Computed values

crystal & symmetry & theory & work function [eV] \\
\hline
OsMg$_{2}$Y$_{3}$(1 1 0) slab & Cmmm, no. 65 & r²SCAN & 3.09 \\
CaCu5-type Cu$_{5}$Sr(11$\bar{2}$0) slab & P6/mmm, no. 191 & r²SCAN & 3.65 \\
Dy$_{5}$P$_{4}$S(3 1 0) slab & I4/m, no. 87 & r²SCAN & 3.37 \\
Rh$_{7}$Mg$_{4}$As$_{6}$(2 1 1) slab & Im$\bar{3}$m, no. 229 & r²SCAN & 4.20 \\